Relaxed structures from a DFT study of a regular As-As bond near the interface of Al2O3 on As-terminated GaAs(001)

They can include metastable forms and reference structures, such as a clean host or a free molecule. Learned potentials proposed many of the starting structures, and made any amorphous part.

A reaction's end (Al56As56Ga48H7NO78), relaxed in r2SCAN:
246
Lattice="11.3358 0 0 0 11.3358 0 -0.0883 -0.3394 31.3893" pbc="T T T"
As 9.626 3.449 0.056
As 3.643 3.516 0.266
As 1.128 6.516 0.282
As 7.537 7.279 0.318
As 0.873 0.381 0.39
H 0.059 5.459 0.503
As 10.325 10 0.55
As 4.855 10.127 0.741
As 6.562 0.565 0.931
Ga 8.57 5.252 1.404
Ga 11.16 2.489 1.627
Ga 2.701 5.243 1.701
Ga 5.376 2.654 1.762
Ga 0.034 8.041 1.823
Ga 5.894 8.146 1.877
Ga 2.756 10.989 1.893
Ga 8.575 10.908 2.081
As 7.074 3.938 3.017
As 9.837 6.645 3.13
As 4.238 6.704 3.055
As 1.316 3.813 3.159
As 4.124 1.133 3.293
As 9.936 1.128 3.299
As 1.44 9.454 3.261
As 7.144 9.502 3.452
Ga 5.647 5.29 4.506
Ga 8.41 2.531 4.584
Ga 11.269 5.254 4.563
Ga 2.869 8.029 4.62
Ga -0.004 10.937 4.64
Ga 2.706 2.504 4.692
Ga 8.543 8.005 4.723
Ga 5.607 10.996 4.665
As 7.055 1.071 6.033
As 4.226 3.906 6.005
As 9.857 3.88 6.037
As 1.4 6.634 6.004
As 4.224 9.508 6.04
As 1.368 1.012 6.09
As 7.028 6.638 6.055
As 9.936 9.504 6.061
Ga 5.62 2.47 7.431
Ga 0.021 8.075 7.435
Ga 8.477 10.942 7.437
Ga 11.262 2.436 7.464
Ga 2.809 5.266 7.466
Ga 8.454 5.255 7.479
Ga 5.645 8.1 7.462
Ga 2.807 10.916 7.465
As 4.228 1.022 8.843
As 9.906 6.686 8.842
As 9.875 1.006 8.893
As 1.378 3.837 8.875
As 7.041 3.836 8.881
As 4.221 6.688 8.888
As 1.411 9.474 8.871
As 7.068 9.522 8.87
Ga 2.805 2.405 10.28
Ga 8.441 2.419 10.305
Ga 5.647 5.266 10.29
Ga 11.29 5.267 10.281
Ga 2.802 8.076 10.326
Ga 8.507 8.094 10.271
Ga -0.015 10.886 10.26
Ga 5.636 10.952 10.273
As 1.403 0.949 11.675
As 7.037 1.003 11.732
As 4.23 3.835 11.687
As 9.84 3.881 11.691
As 1.379 6.638 11.741
As 7.099 6.668 11.688
As 4.214 9.537 11.693
As 9.928 9.481 11.705
Ga 11.268 2.39 12.975
Ga 5.687 8.132 13.028
Ga 5.641 2.468 13.149
Ga 2.794 5.181 13.138
Ga 8.496 10.897 13.092
Ga 8.455 5.274 13.212
Ga -0.033 8.048 13.17
Ga 2.817 10.917 13.176
As 9.845 1.086 14.431
As 4.318 6.662 14.419
As 1.37 3.635 14.458
As 7.133 9.425 14.492
As 4.259 1.03 14.568
As 7.028 3.849 14.65
As 1.381 9.471 14.599
As 9.92 6.645 14.663
Ga 5.913 11.045 15.822
Ga 11.134 10.961 15.842
Ga 11.25 4.962 15.89
Ga 2.939 8.008 15.868
Ga 8.519 2.436 16.045
Ga 5.474 5.202 16.023
Ga 2.752 2.305 16.08
Ga 8.488 8.088 16.111
H 3.305 10.822 16.922
As 1.955 5.958 16.997
As 4.333 9.715 17.169
As 9.35 10.062 17.152
As 7.065 1.049 17.504
As 10.117 3.563 17.489
As 3.698 4.211 17.457
As 6.991 6.628 17.522
H 5.92 2.11 17.561
H 0.558 9.308 17.629
As 1.155 0.498 17.695
H 2.163 9.422 17.837
N 1.274 9.753 18.209
H 1.492 6.259 18.406
Al 8.703 5.212 18.601
Al 9.974 9.914 19.44
Al 4.339 10.306 19.579
O 9.738 6.14 19.68
Al 6.413 7.421 19.762
O 10.831 8.409 19.941
O 5.37 0.374 20.109
O 5.134 8.781 20.148
Al 1.197 9.222 20.144
O 8.193 4.366 20.164
O 2.266 7.559 20.177
O 8.353 10.182 20.154
O 2.698 10.534 20.212
O 2.72 2.092 20.268
Al 7.255 0.179 20.401
Al 1.459 0.678 20.437
O 5.477 3.299 20.444
O 5.137 6.29 20.453
O -0.013 10.768 20.451
O 8.246 1.649 20.589
Al 4.429 1.853 20.589
O 0.362 4.717 20.631
O 0.253 2.072 20.672
Al 3.95 7.588 20.712
Al 7.239 3.117 20.848
O 2.845 4.774 20.822
Al 1.55 6.01 20.777
O 7.768 7.773 20.807
Al 9.894 4.806 20.939
Al 9.607 7.472 20.909
Al 1.539 3.363 20.967
Al 4.591 4.748 21.157
Al 9.986 1.715 21.318
Al 7.878 9.264 21.896
O 1.108 9.157 22.011
O 9.681 3.326 22.094
O 9.74 6.108 22.171
O 9.614 8.951 22.165
O 7.201 10.953 22.182
O 1.757 0.698 22.297
Al 10.963 10.18 22.323
O 4.396 1.724 22.356
O 3.762 7.751 22.44
O 10.117 0.454 22.526
O 1.32 6.464 22.499
O 7.003 2.944 22.623
O 1.498 3.525 22.902
O 4.849 4.579 22.869
Al 2.056 8.04 22.939
Al 3.382 0.415 23.014
O 4.141 10.274 22.989
O 6.682 8.543 23.176
Al 4.939 8.831 23.266
Al 8.566 3.102 23.449
Al 5.442 2.62 23.472
Al 1.364 1.879 23.585
Al 1.32 5.15 23.689
Al 7.523 0.265 23.805
Al 9.535 5.981 23.892
O 11.234 10.37 24.148
O 8.642 1.594 24.274
O 6.014 0.979 24.394
O 8.498 4.558 24.387
Al 10.071 0.443 24.504
O 2.751 1.171 24.503
O 8.744 7.423 24.468
O -0.027 1.855 24.607
Al 4.598 5.094 24.602
O 11.103 5.423 24.638
O 2.762 5.642 24.601
O 2.057 8.544 24.624
O 8.672 10.45 24.584
Al 6.734 7.694 24.831
O 4.925 8.261 24.94
O 4.93 3.352 24.959
O 6.286 5.963 25.045
Al 9.117 8.918 25.346
Al 0.779 9.561 25.377
Al 3.476 9.028 25.788
Al 7.508 4.932 25.859
Al 5.605 0.387 26.017
O 4.246 10.617 25.965
Al 2.854 0.572 26.187
O 7.567 8.549 26.272
O 10.736 8.783 26.278
Al -0.013 2.02 26.385
Al 2.722 6.054 26.383
O 1.903 10.376 26.395
O 10.326 0.54 26.496
O 4.145 5.07 26.507
Al 10.824 5.142 26.454
O 9.01 5.656 26.633
Al 4.725 3.413 26.735
O 1.711 1.901 26.823
O 6.989 0.076 26.94
O 4.461 1.54 26.852
O 10.621 3.499 26.963
O 6.558 3.857 26.966
O 1.122 5.64 26.973
O 3.144 7.712 26.955
Al 7.711 8.417 27.995
Al 11.124 8.708 28.094
Al 10.339 0.344 28.264
O 3.753 3.172 28.431
Al 8.847 5.676 28.415
O 7.424 6.751 28.497
Al 1.73 2.383 28.569
O 9.413 8.62 28.608
Al 6.946 0.157 28.655
O 11.207 1.799 28.734
Al 6.817 3.588 28.738
O 10.55 5.524 28.74
O 1.038 7.643 28.69
O 0.194 10.363 28.664
Al 4.445 1.416 28.757
Al 2.958 7.73 28.752
O 8.486 4.037 28.889
Al 1.043 5.76 28.914
O 5.145 -0.221 29.009
O 6.24 1.947 29
O 8.814 0.037 29.11
O 2.66 0.906 29.072
Al 10.55 3.562 29.091
O 2.91 5.922 29.079
O 1.076 3.916 29.158
O 7.12 9.552 29.235
O 4.848 7.807 29.278
O 5.658 4.873 29.395
O 2.946 9.447 29.373
Al 3.9 4.508 29.636
Al 1.751 10.76 29.552
Al 6.104 6.58 29.738
Al 4.759 9.559 29.736
Al 8.819 9.753 29.944
H 6.855 0.395 30.865

A reaction's end (Al56As56Ga48H7NO78), relaxed in r2SCAN:
246
Lattice="11.3358 0 0 0 11.3358 0 -0.0883 -0.3394 31.3893" pbc="T T T"
As 9.629 3.47 0.059
As 3.642 3.519 0.276
As 1.128 6.527 0.273
As 7.555 7.321 0.297
As 0.881 0.408 0.382
H 0.066 5.474 0.54
As 10.339 10.026 0.553
As 4.871 10.159 0.737
As 6.584 0.594 0.912
Ga 8.6 5.298 1.397
Ga 11.185 2.531 1.621
Ga 5.405 2.687 1.747
Ga 2.727 5.281 1.69
Ga 0.06 8.083 1.808
Ga 5.923 8.194 1.873
Ga 2.778 11.033 1.881
Ga 8.6 10.953 2.076
As 7.1 3.986 2.993
As 4.267 6.75 3.036
As 9.868 6.694 3.117
As 1.343 3.862 3.15
As 1.471 9.496 3.242
As 4.153 1.178 3.276
As 9.965 1.174 3.288
As 7.173 9.551 3.446
Ga 5.684 5.345 4.485
Ga 8.447 2.593 4.564
Ga 11.305 5.313 4.551
Ga 2.907 8.088 4.603
Ga 0.038 10.988 4.621
Ga 2.748 2.562 4.673
Ga 8.584 8.062 4.709
Ga 5.639 11.057 4.652
As 7.091 1.138 6.01
As 9.893 3.943 6.016
As 4.267 3.968 5.982
As 1.439 6.699 5.983
As 7.066 6.699 6.031
As 4.255 9.576 6.021
As 9.977 9.566 6.041
As 1.413 1.071 6.064
Ga 5.669 2.548 7.412
Ga 11.313 2.502 7.429
Ga 2.858 5.34 7.438
Ga 0.069 8.148 7.417
Ga 5.69 8.177 7.427
Ga 8.525 11.017 7.407
Ga 8.499 5.327 7.459
Ga 2.851 10.994 7.457
As 4.285 1.104 8.827
As 1.428 3.908 8.832
As 4.27 6.774 8.848
As 9.954 6.761 8.819
As 7.116 9.598 8.829
As 9.925 1.085 8.854
As 7.087 3.918 8.864
As 1.445 9.56 8.856
Ga 2.861 2.502 10.249
Ga 0.014 5.335 10.241
Ga 8.553 8.181 10.236
Ga 0.012 10.972 10.249
Ga 5.718 11.043 10.245
Ga 8.514 2.508 10.27
Ga 5.703 5.376 10.258
Ga 2.861 8.171 10.286
As 1.444 1.051 11.628
As 4.286 3.957 11.641
As 4.293 9.626 11.643
As 7.145 1.085 11.701
As 9.899 3.972 11.667
As 1.433 6.728 11.674
As 7.165 6.765 11.67
As 9.93 9.576 11.695
Ga -0.022 2.476 12.957
Ga 5.756 2.596 13.04
Ga 5.774 8.253 13.005
Ga 2.857 5.32 13.096
Ga -0.017 8.105 13.085
Ga 2.883 11.02 13.088
Ga 8.529 5.373 13.199
Ga 8.548 10.995 13.162
As 4.332 1.2 14.392
As 1.412 3.795 14.382
As 4.412 6.794 14.387
As 1.431 9.519 14.434
As 9.988 1.137 14.48
As 7.119 3.924 14.607
As 7.1 9.567 14.574
As 9.972 6.767 14.664
Ga 5.763 -0.127 15.84
Ga 3.005 8.193 15.762
Ga 0.143 11.066 15.841
Ga 2.883 2.502 15.881
Ga -0.025 5.062 15.891
Ga 8.584 2.483 16.035
Ga 5.594 5.324 15.965
Ga 8.587 8.281 16.122
As 2.104 6.032 16.914
As 3.83 10.258 17.091
As 9.564 10.259 17.137
As 1.946 0.666 17.31
As 3.829 4.296 17.345
As 7.056 1.138 17.491
As 10.175 3.627 17.473
As 7.086 6.717 17.499
H 5.947 2.225 17.569
H 0.604 9.587 17.777
H 2.052 8.816 17.89
H 0.625 8.005 18.077
N 1.119 8.866 18.294
H 1.734 6.25 18.365
Al 8.709 5.2 18.594
Al 9.905 9.875 19.452
Al 4.215 10.283 19.498
O 9.715 6.091 19.729
Al 6.347 7.393 19.717
O 10.676 8.366 20.038
O 5.011 8.728 20.003
O 5.305 0.301 20.108
O 8.178 4.298 20.134
O 8.275 10.118 20.139
Al 1.102 9.066 20.237
O 2.575 10.371 20.201
O 2.691 1.973 20.29
O 2.194 7.428 20.273
Al 7.192 0.124 20.401
O 5.449 3.244 20.44
O 5.087 6.251 20.447
O -0.006 10.679 20.389
Al 1.453 0.548 20.484
O 8.214 1.577 20.595
Al 4.407 1.796 20.595
O 0.233 1.951 20.644
O 0.33 4.614 20.657
Al 3.897 7.545 20.712
Al 7.217 3.059 20.825
O 2.82 4.65 20.836
O 7.666 7.721 20.83
Al 1.528 5.878 20.852
Al 1.506 3.248 20.97
Al 9.862 4.739 20.951
Al 9.495 7.399 20.968
Al 4.569 4.695 21.156
Al 9.957 1.639 21.309
Al 7.796 9.213 21.912
O 9.661 3.249 22.087
O 1.011 9.047 22.076
O 9.678 6.027 22.206
O 9.511 8.892 22.232
O 7.149 10.907 22.185
O 1.744 0.613 22.33
O 4.375 1.687 22.366
O 3.725 7.715 22.446
Al 10.881 10.082 22.373
O 10.101 0.375 22.513
O 6.979 2.9 22.608
O 1.286 6.361 22.554
O 1.456 3.438 22.922
O 4.83 4.534 22.873
Al 3.381 0.38 23.049
Al 2.015 7.944 22.974
O 4.121 10.233 23.001
O 6.631 8.499 23.203
Al 4.891 8.781 23.3
Al 8.537 3.046 23.439
Al 5.42 2.601 23.468
Al 1.33 1.798 23.61
Al 1.284 5.052 23.743
Al 7.481 0.215 23.809
Al 9.5 5.914 23.933
O 11.177 10.301 24.184
O 8.614 1.536 24.258
O 5.981 0.941 24.401
O 8.461 4.486 24.397
Al 10.027 0.385 24.537
O 2.731 1.129 24.528
O 8.709 7.365 24.491
O -0.061 1.781 24.63
Al 4.576 5.053 24.611
O 2.739 5.576 24.622
O 2.026 8.483 24.648
O 8.627 10.406 24.601
O 11.067 5.352 24.678
Al 6.702 7.646 24.852
O 4.912 3.314 24.967
O 6.259 5.915 25.049
O 4.882 8.207 24.968
Al 9.087 8.87 25.354
Al 0.747 9.5 25.401
Al 3.442 8.992 25.816
Al 7.474 4.875 25.864
Al 5.583 0.354 26.03
O 4.227 10.577 25.985
Al 2.832 0.53 26.21
O 7.535 8.514 26.282
O 10.702 8.729 26.302
Al -0.048 1.966 26.41
Al 2.712 6.014 26.405
O 1.884 10.326 26.398
O 10.284 0.49 26.522
O 4.138 5.036 26.521
Al 10.797 5.105 26.509
O 8.968 5.604 26.631
Al 4.705 3.375 26.744
O 1.68 1.856 26.836
O 6.972 0.053 26.949
O 4.436 1.506 26.86
O 10.591 3.449 26.989
O 6.533 3.81 26.98
O 1.114 5.593 26.984
O 3.122 7.674 26.977
Al 7.684 8.389 28.004
Al 11.093 8.668 28.12
Al 10.309 0.294 28.293
O 3.735 3.143 28.438
Al 8.813 5.646 28.41
O 7.395 6.721 28.495
Al 1.704 2.347 28.58
O 9.381 8.586 28.632
Al 6.925 0.126 28.665
O 11.183 1.753 28.746
O 10.53 5.501 28.684
O 1.017 7.608 28.702
O 0.179 10.323 28.676
Al 4.425 1.388 28.766
Al 6.794 3.558 28.752
Al 2.938 7.699 28.772
O 8.462 4.011 28.899
Al 1.027 5.726 28.92
O 5.123 -0.248 29.005
O 6.218 1.919 29.013
O 8.783 -0.011 29.135
O 2.644 0.876 29.075
Al 10.525 3.521 29.081
O 2.892 5.887 29.081
O 1.046 3.882 29.162
O 7.077 9.518 29.241
O 4.823 7.774 29.299
O 5.646 4.849 29.412
O 2.932 9.417 29.387
Al 3.888 4.483 29.639
Al 1.736 10.73 29.563
Al 4.754 9.533 29.74
Al 6.089 6.558 29.75
Al 8.773 9.7 29.982
H 6.872 0.418 30.845

A reaction's end (Al56As56Ga48H7NO78), relaxed in r2SCAN:
246
Lattice="11.3358 0 0 0 11.3358 0 -0.0883 -0.3394 31.3893" pbc="T T T"
As 9.622 3.448 0.055
As 3.64 3.518 0.266
As 1.127 6.518 0.282
As 7.531 7.277 0.321
As 0.868 0.381 0.389
H 0.057 5.459 0.5
As 10.32 10.001 0.551
As 4.849 10.127 0.741
As 6.555 0.564 0.932
Ga 8.563 5.25 1.404
Ga 11.154 2.488 1.628
Ga 2.696 5.243 1.703
Ga 5.369 2.653 1.764
Ga 0.028 8.04 1.822
Ga 5.887 8.145 1.878
Ga 2.749 10.988 1.894
Ga 8.568 10.908 2.082
As 7.066 3.937 3.018
As 9.83 6.644 3.129
As 4.23 6.704 3.058
As 1.309 3.813 3.16
As 4.115 1.132 3.294
As 9.928 1.127 3.3
As 1.432 9.454 3.262
As 7.136 9.501 3.454
Ga 5.639 5.289 4.508
Ga 8.402 2.53 4.585
Ga 11.261 5.253 4.564
Ga 2.859 8.029 4.622
Ga -0.013 10.936 4.641
Ga 2.697 2.503 4.694
Ga 8.535 8.003 4.724
Ga 5.598 10.995 4.667
As 7.044 1.071 6.034
As 4.216 3.906 6.007
As 9.848 3.88 6.038
As 1.389 6.634 6.005
As 4.213 9.509 6.042
As 1.358 1.012 6.093
As 7.019 6.638 6.057
As 9.925 9.504 6.063
Ga 5.609 2.47 7.433
Ga 0.009 8.075 7.437
Ga 8.465 10.941 7.437
Ga 11.251 2.436 7.466
Ga 2.797 5.266 7.467
Ga 8.443 5.253 7.481
Ga 5.633 8.1 7.464
Ga 2.794 10.915 7.47
As 4.216 1.023 8.845
As 9.895 6.686 8.846
As 9.86 1.006 8.893
As 1.366 3.839 8.877
As 7.028 3.836 8.885
As 4.208 6.688 8.89
As 1.396 9.474 8.876
As 7.055 9.522 8.872
Ga 2.792 2.406 10.28
Ga 8.427 2.418 10.309
Ga 5.633 5.267 10.293
Ga 11.278 5.268 10.285
Ga 2.789 8.076 10.329
Ga 8.493 8.093 10.273
Ga 11.302 10.886 10.263
Ga 5.623 10.953 10.275
As 1.383 0.953 11.671
As 7.025 1 11.737
As 4.218 3.834 11.689
As 9.826 3.882 11.693
As 1.368 6.637 11.748
As 7.084 6.67 11.692
As 4.2 9.538 11.695
As 9.907 9.481 11.712
Ga 11.253 2.393 12.978
Ga 5.674 8.136 13.033
Ga 5.629 2.467 13.15
Ga 2.784 5.177 13.145
Ga 8.474 10.892 13.107
Ga 8.438 5.272 13.213
Ga 11.287 8.049 13.171
Ga 2.794 10.919 13.167
As 9.828 1.089 14.433
As 4.303 6.669 14.424
As 1.356 3.633 14.465
As 7.092 9.44 14.514
As 4.216 1.047 14.56
As 1.353 9.489 14.595
As 7.013 3.846 14.655
As 9.902 6.645 14.663
Ga 2.902 8.027 15.845
Ga 5.828 11.071 15.821
Ga 11.234 4.96 15.891
Ga 11.126 10.983 15.855
Ga 5.462 5.204 16.028
Ga 2.738 2.3 16.094
Ga 8.503 2.428 16.052
Ga 8.476 8.09 16.111
As 1.932 5.969 16.992
As 4.409 9.591 17.174
As 9.346 10.063 17.152
H 5.489 8.564 17.43
As 7.042 1.036 17.502
As 10.135 3.527 17.487
As 3.677 4.222 17.459
As 7.037 6.57 17.532
H 5.909 2.108 17.588
H 0.618 9.319 17.589
As 1.183 0.505 17.693
H 2.219 9.441 17.839
N 1.318 9.766 18.186
H 1.467 6.274 18.401
Al 8.743 5.179 18.604
Al 9.979 9.913 19.434
Al 4.333 10.316 19.562
O 9.759 6.131 19.682
Al 6.428 7.412 19.758
O 10.844 8.409 19.928
O 5.369 0.376 20.103
O 5.143 8.79 20.138
Al 1.208 9.226 20.132
O 8.212 4.359 20.171
O 2.276 7.562 20.17
O 8.358 10.179 20.151
O 2.701 10.539 20.209
O 2.726 2.096 20.266
Al 7.257 0.176 20.394
Al 1.462 0.683 20.428
O 5.485 3.302 20.442
O -0.006 10.768 20.439
O 5.145 6.294 20.451
O 8.251 1.646 20.586
Al 4.435 1.857 20.587
O 0.374 4.717 20.634
O 0.258 2.076 20.67
Al 3.961 7.596 20.706
Al 7.246 3.115 20.848
O 2.855 4.776 20.822
Al 1.561 6.012 20.772
O 7.782 7.769 20.802
Al 9.908 4.803 20.95
Al 9.621 7.47 20.902
Al 1.549 3.364 20.968
Al 4.599 4.753 21.157
Al 9.991 1.714 21.315
Al 7.887 9.263 21.889
O 1.116 9.16 22.002
O 9.691 3.323 22.099
O 9.749 6.11 22.172
O 9.625 8.95 22.155
O 7.206 10.952 22.176
O 1.761 0.701 22.292
Al 10.972 10.18 22.317
O 4.402 1.726 22.353
O 3.77 7.755 22.433
O 10.124 0.452 22.52
O 1.329 6.468 22.495
O 7.01 2.943 22.623
O 1.506 3.526 22.901
O 4.858 4.581 22.868
Al 2.065 8.045 22.932
Al 3.386 0.417 23.01
O 4.144 10.276 22.99
O 6.69 8.543 23.17
Al 4.947 8.834 23.261
Al 8.572 3.1 23.45
Al 5.449 2.619 23.471
Al 1.369 1.88 23.582
Al 1.327 5.153 23.685
Al 7.527 0.263 23.801
Al 9.54 5.981 23.892
O 11.24 10.368 24.143
O 8.647 1.59 24.27
O 6.019 0.978 24.391
O 8.504 4.557 24.387
Al 10.076 0.441 24.499
O 2.755 1.171 24.5
O 8.748 7.424 24.465
O -0.023 1.854 24.603
Al 4.603 5.095 24.601
O 11.109 5.424 24.635
O 2.768 5.643 24.599
O 2.064 8.546 24.619
O 8.677 10.448 24.579
Al 6.741 7.694 24.826
O 4.932 8.263 24.935
O 4.933 3.352 24.958
O 6.291 5.963 25.044
Al 9.121 8.918 25.345
Al 0.785 9.561 25.373
Al 3.483 9.027 25.783
Al 7.512 4.932 25.859
Al 5.609 0.387 26.015
O 4.25 10.617 25.963
Al 2.857 0.571 26.184
O 7.572 8.549 26.27
O 10.74 8.783 26.274
Al -0.01 2.02 26.381
Al 10.829 5.141 26.45
Al 2.726 6.054 26.381
O 1.905 10.377 26.392
O 10.33 0.541 26.493
O 4.149 5.07 26.506
O 9.015 5.656 26.632
Al 4.728 3.413 26.733
O 4.464 1.54 26.849
O 1.714 1.901 26.821
O 6.991 0.075 26.938
O 10.626 3.499 26.96
O 6.562 3.856 26.964
O 1.125 5.641 26.971
O 3.148 7.712 26.951
Al 7.715 8.417 27.994
Al 11.127 8.71 28.091
Al 10.342 0.346 28.262
O 3.755 3.171 28.429
Al 8.851 5.677 28.414
O 7.428 6.752 28.498
Al 1.733 2.383 28.567
O 9.417 8.621 28.605
Al 6.949 0.156 28.654
O 11.21 1.8 28.734
Al 6.819 3.588 28.737
O 10.553 5.524 28.743
O 1.04 7.643 28.687
Al 2.96 7.731 28.749
O 0.196 10.364 28.662
Al 4.447 1.415 28.755
O 8.488 4.038 28.887
Al 1.045 5.761 28.913
O 5.147 -0.222 29.007
O 6.242 1.947 28.998
O 8.817 0.04 29.107
O 2.662 0.907 29.071
Al 10.554 3.562 29.091
O 2.912 5.923 29.077
O 1.079 3.917 29.157
O 7.125 9.553 29.233
O 4.85 7.809 29.275
O 5.66 4.873 29.393
O 2.946 9.448 29.371
Al 3.902 4.509 29.634
Al 1.751 10.762 29.552
Al 6.105 6.581 29.737
Al 4.757 9.56 29.736
Al 8.823 9.756 29.94
H 6.849 0.397 30.866

A reaction's end (Al56As56Ga48H7NO78), relaxed in HSE06:
246
Lattice="11.3358 0 0 0 11.3358 0 -0.0883 -0.3394 31.3893" pbc="T T T"
As 9.628 3.474 0.036
As 3.633 3.514 0.265
As 1.113 6.507 0.255
As 7.57 7.349 0.283
As 0.874 0.406 0.377
H 0.054 5.457 0.544
As 10.348 10.039 0.546
As 4.877 10.167 0.736
As 6.58 0.59 0.906
Ga 8.607 5.312 1.373
Ga 11.189 2.546 1.605
Ga 5.409 2.695 1.733
Ga 2.732 5.286 1.675
Ga 0.062 8.084 1.785
Ga 5.928 8.194 1.864
Ga 2.779 11.037 1.872
Ga 8.602 10.957 2.068
As 7.106 3.995 2.974
As 4.27 6.754 3.024
As 1.348 3.868 3.138
As 9.87 6.699 3.101
As 1.47 9.496 3.228
As 4.158 1.183 3.262
As 9.972 1.182 3.273
As 7.173 9.556 3.437
Ga 5.688 5.347 4.473
Ga 11.307 5.318 4.54
Ga 8.449 2.599 4.551
Ga 2.91 8.092 4.594
Ga 0.04 10.992 4.608
Ga 5.64 11.062 4.641
Ga 2.751 2.564 4.664
Ga 8.587 8.065 4.699
As 7.094 1.143 6
As 9.895 3.947 6.008
As 4.271 3.972 5.973
As 1.441 6.703 5.975
As 7.068 6.701 6.023
As 4.257 9.58 6.013
As 9.98 9.571 6.032
As 1.415 1.073 6.056
Ga -0.021 2.505 7.423
Ga 5.672 2.551 7.407
Ga 2.861 5.343 7.433
Ga 0.072 8.152 7.411
Ga 5.693 8.18 7.422
Ga 8.527 11.022 7.401
Ga 8.502 5.33 7.455
Ga 2.854 10.997 7.453
As 4.288 1.108 8.825
As 1.431 3.911 8.829
As 4.273 6.778 8.846
As 9.958 6.764 8.817
As 7.119 9.601 8.827
As 9.927 1.088 8.853
As 7.09 3.92 8.862
As 1.448 9.564 8.854
Ga 0.018 5.338 10.241
Ga 8.557 8.184 10.236
Ga 0.014 10.976 10.25
Ga 5.721 11.047 10.245
Ga 2.864 2.506 10.251
Ga 8.517 2.511 10.273
Ga 5.706 5.379 10.259
Ga 2.864 8.174 10.287
As 1.448 1.054 11.632
As 4.288 3.959 11.646
As 4.295 9.63 11.646
As 7.148 1.085 11.706
As 9.902 3.977 11.671
As 1.437 6.73 11.679
As 7.17 6.766 11.673
As 9.932 9.581 11.698
Ga -0.019 2.479 12.962
Ga 5.76 2.598 13.046
Ga 5.779 8.257 13.006
Ga 2.862 5.324 13.105
Ga -0.015 8.108 13.088
Ga 2.886 11.023 13.095
Ga 8.532 5.375 13.207
Ga 8.552 10.997 13.171
As 4.335 1.201 14.403
As 1.416 3.798 14.392
As 4.42 6.799 14.392
As 1.434 9.522 14.441
As 9.993 1.139 14.493
As 7.125 3.922 14.618
As 7.104 9.567 14.583
As 9.973 6.773 14.672
Ga 5.769 -0.128 15.849
Ga 3.004 8.191 15.767
Ga 2.885 2.503 15.89
Ga -0.027 5.067 15.898
Ga 0.148 11.065 15.853
Ga 5.601 5.327 15.969
Ga 8.589 2.481 16.054
Ga 8.589 8.283 16.135
As 2.115 6.034 16.905
As 3.816 10.266 17.093
As 9.551 10.278 17.145
As 1.956 0.657 17.319
As 3.828 4.308 17.343
As 7.057 1.134 17.508
As 10.184 3.629 17.488
As 7.092 6.713 17.509
H 5.949 2.222 17.587
H 0.515 9.536 17.8
H 2.027 8.891 17.884
H 0.68 7.964 18.102
N 1.102 8.863 18.305
H 1.773 6.276 18.357
Al 8.713 5.198 18.605
Al 9.898 9.875 19.461
Al 4.205 10.281 19.501
O 9.711 6.09 19.744
Al 6.338 7.39 19.725
O 10.664 8.368 20.042
O 4.996 8.719 19.995
O 5.299 0.297 20.112
O 8.181 4.293 20.141
O 8.269 10.117 20.144
Al 1.091 9.066 20.244
O 2.567 10.368 20.208
O 2.689 1.971 20.302
O 2.185 7.417 20.285
Al 7.19 0.126 20.401
O 5.449 3.24 20.45
O -0.011 10.677 20.401
Al 1.452 0.545 20.497
O 5.078 6.248 20.458
O 8.214 1.575 20.601
Al 4.405 1.792 20.604
O 0.233 1.947 20.655
O 0.33 4.611 20.672
Al 3.888 7.542 20.715
Al 7.22 3.056 20.831
O 7.657 7.724 20.835
O 2.818 4.643 20.852
Al 1.529 5.87 20.875
Al 1.503 3.243 20.987
Al 9.86 4.74 20.961
Al 9.486 7.4 20.977
Al 4.567 4.689 21.165
Al 9.956 1.638 21.318
Al 7.791 9.216 21.912
O 9.657 3.247 22.09
O 1.002 9.041 22.079
O 9.673 6.028 22.216
O 9.504 8.891 22.232
O 7.149 10.908 22.186
O 1.747 0.615 22.338
O 4.377 1.685 22.372
O 3.724 7.722 22.447
Al 10.873 10.078 22.372
O 10.101 0.373 22.518
O 6.979 2.898 22.609
O 1.289 6.359 22.571
O 1.449 3.437 22.935
O 4.83 4.522 22.88
Al 2.015 7.946 22.974
O 4.11 10.232 23.012
Al 3.383 0.382 23.057
O 6.627 8.505 23.206
Al 4.888 8.786 23.306
Al 8.534 3.045 23.439
Al 5.42 2.606 23.466
Al 1.329 1.795 23.616
Al 7.485 0.218 23.806
Al 1.281 5.051 23.756
Al 9.497 5.91 23.943
O 11.168 10.293 24.183
O 8.618 1.536 24.255
O 5.986 0.939 24.4
O 8.453 4.485 24.396
Al 10.027 0.383 24.534
O 2.73 1.134 24.53
O 8.71 7.366 24.495
O -0.058 1.771 24.637
Al 4.576 5.046 24.617
O 2.741 5.567 24.627
O 2.024 8.483 24.645
O 8.627 10.41 24.601
O 11.063 5.346 24.688
Al 6.702 7.652 24.852
O 4.929 3.314 24.971
O 6.256 5.921 25.048
O 4.884 8.217 24.971
Al 9.089 8.873 25.348
Al 0.746 9.499 25.396
Al 3.437 8.999 25.811
Al 7.467 4.878 25.859
Al 5.58 0.357 26.026
O 4.223 10.583 25.984
Al 2.834 0.527 26.207
O 7.543 8.516 26.279
O 10.704 8.732 26.3
Al -0.046 1.956 26.416
Al 2.716 6.013 26.405
O 1.89 10.32 26.387
O 10.286 0.488 26.526
O 4.139 5.032 26.514
Al 10.798 5.099 26.522
O 8.964 5.591 26.624
Al 4.712 3.375 26.745
O 1.681 1.845 26.838
O 6.963 0.054 26.945
O 4.435 1.507 26.856
O 10.598 3.441 26.997
O 6.531 3.818 26.982
O 1.119 5.59 26.979
O 3.123 7.675 26.97
Al 7.696 8.391 27.999
Al 11.096 8.67 28.115
Al 10.312 0.291 28.294
O 3.751 3.144 28.431
Al 8.809 5.637 28.399
O 7.403 6.725 28.49
Al 1.704 2.339 28.578
O 9.388 8.589 28.629
Al 6.925 0.122 28.658
O 11.191 1.746 28.744
O 10.532 5.496 28.653
O 1.019 7.607 28.694
O 0.183 10.322 28.674
Al 4.432 1.39 28.758
Al 6.787 3.563 28.752
Al 2.938 7.7 28.764
O 8.451 4.016 28.903
Al 1.032 5.725 28.907
O 5.126 -0.246 29.007
O 6.218 1.92 29.007
O 8.784 -0.01 29.129
O 2.65 0.878 29.075
Al 10.539 3.518 29.066
O 2.895 5.891 29.073
O 1.054 3.879 29.151
O 7.086 9.52 29.229
O 4.821 7.779 29.298
O 5.647 4.859 29.418
O 2.93 9.417 29.386
Al 3.89 4.485 29.631
Al 1.739 10.733 29.559
Al 6.094 6.569 29.744
Al 4.748 9.535 29.738
Al 8.775 9.702 29.974
H 6.867 0.418 30.841
